Calculated properties

According to PBEsol, SiGe5N8 (space group I-4, no. 82) (+1.5% isotropic strain within the (001) plane) has an out-of-plane strain normal to (001) of -1.698 %. According to PBE, Sr2Ti2Sb2OF2 (space group I4/mmm, no. 139) (+1% isotropic strain within the (001) plane) has an out-of-plane strain normal to (001) of -1.085 %. According to PBEsol, gamma-Nb4N3 (+2% isotropic strain within the (001) plane) has an out-of-plane strain normal to (001) of -0.877 %. According to PBEsol, Sr2TiRuO6 (space group P4/mmm, no. 123) (+2.4% isotropic strain within the (001) plane) has an out-of-plane strain normal to (001) of -1.358 %. According to r2SCAN, D023 ZrAl3 (space group I4/mmm) (+4.5% biaxial strain in the (001) plane) has an out-of-plane strain normal to (001) of -2.028 %. At the PBE level, HfSnSi2O8 (space group I-4m2, no. 119) (-2.4% isotropic strain within the (001) plane) shows an out-of-plane strain normal to (001) of 1.681 %. At the LDA level, AgIn (space group P4/mmm, no. 123) (+1.2% isotropic strain within the (001) plane) shows an out-of-plane strain normal to (001) of -1.170 %. According to rVV10, Mn2SSe (space group P4mm, no. 99) (+1.5% isotropic strain within the (001) plane) has an out-of-plane strain normal to (001) of -1.591 %. According to PBEsol, MnFe7B4 (space group Cmm2, no. 35) (+2.4% isotropic strain within the (001) plane) has an out-of-plane strain normal to (001) of -1.363 %. At the PBEsol level, Sn2Ge5Si (space group I-42m, no. 121) (-1% isotropic strain within the (001) plane) shows an out-of-plane strain normal to (001) of 0.861 %. According to PBEsol, ScGaAlN3 (space group I4mm, no. 107) (-2% isotropic strain within the (001) plane) has an out-of-plane strain normal to (001) of 1.877 %. At the PBEsol level, chalcopyrite CuInSe2 (space group I-42d) (-1% biaxial strain in the (001) plane) shows an out-of-plane strain normal to (001) of 1.322 %.